First-principles data

formula; method; result
Sc adatom on free-standing monolayer 2H-WSe2; dielectric-dependent range-separated hybrid r2SCAN; "most stable charge with Fermi level in mid gap 1 e; highest stable charge 2 e; lowest stable charge 0.00 e"
Cr on Se's site in free-standing monolayer 2H-MoSe2; HSE06; "most stable charge with Fermi level in mid gap 0.00 e; highest stable charge 1 e; lowest stable charge -1 e"
S-site CH2 substitutional in a freestanding trigonal-prismatic (2H) WS2 monolayer; r2SCAN+rVV10; most stable charge with Fermi level in mid gap 0.00 e
single Cl-for-S substitution in a freestanding 2H-MoS2 monolayer strained in plane to εxx = εyy = +4%; rev-vdW-DF2; most stable charge with Fermi level in mid gap 1 e
W on B's site in free-standing monolayer h-BN; dielectric-dependent range-separated hybrid r2SCAN; "most stable charge with Fermi level in mid gap 0.00 e; highest stable charge 1 e; lowest stable charge -1 e"
oxygen atom replacing selenium in a free-standing 1T-PtSe2 monolayer; dielectric-dependent range-separated hybrid r2SCAN; "most stable charge with Fermi level in mid gap 0.00 e; highest stable charge 0.00 e; lowest stable charge -1 e"
S-for-Te substitution in a freestanding 2H-phase MoTe2 monolayer; HSE06; "most stable charge with Fermi level in mid gap 0.00 e; only stable charge 0.00 e"